Ta [Im-3m, cubic], Ti_Ta at the 1/2⟨111⟩ edge dislocation, b = 1/2⟨111⟩, line direction ⟨112⟩, slip plane (110), defect spacing of 8.0 Å along the line by PBEsol -> distance from Ti to its nearest atom (at the core) 2.52 Å, Löwdin charge of Ti (at the core) 0.32 e, distance of its best site from the core's centre 1.1 Å, excess Voronoi volume of its best site in the clean core -3.2 %
amorphous HfO2 with 6.7 OH per nm², reaction O-H* + Hf(NMe2)4 → O-Hf(NMe2)3* + HNMe2 (Hf(NMe2)4 = tetrakis(dimethylamido)hafnium) at a full inhibitor layer of butanethiol (bound by BuSH + OH* → C4H9S* + H2O; 3.3 per nm²), 1.19 nm² cell, gas at 10 Pa by transition-state theory on optB88-vdW//r²SCAN+rVV10 (remark: not checked against measurements; no saddle was found; one patch of a glass that a learned potential made; the products lie above the transition state; with estimated vibrations) -> log10 of the net rate per site in s⁻¹, ignoring competing reactions (150 °C) 0.8, log10 of the net rate per site in s⁻¹, ignoring competing reactions (250 °C) -0.8, log10 of the net rate per site in s⁻¹, ignoring competing reactions (350 °C) -1.8
amorphous InGaZnO4 (cooled at 270 K/ps), In atom (bonded to 5 O; 3.95 Å from the defect) at an O vacancy holding one H (charge -1; as H on metal; the missing O was bonded to 2 In and 1 Ga; nearest metals In at 1.8 Å, Ga at 2.1 Å, In at 2.4 Å, In at 3.5 Å and Ga at 3.5 Å) by r2SCAN (remark: such values missed their lab check, which had only other elements; a learned potential made the glass; it may ionize in a larger cell; metals trap two of the electrons, and in HSE06 such forms are almost never as stable as charge +1) -> quadrupole coupling C_Q of ¹¹⁵In 346 MHz, field-gradient asymmetry η 0.18
Zn-Ti co-doped wurtzite AlN with 16.7% Zn and 16.7% Ti on the cation sites, no applied stress, one SQS realization with cell contents Al32Zn8Ti8N48 by r²SCAN+rVV10 (remark: this method missed its lab check) -> electromechanical coupling kt² 7.4 %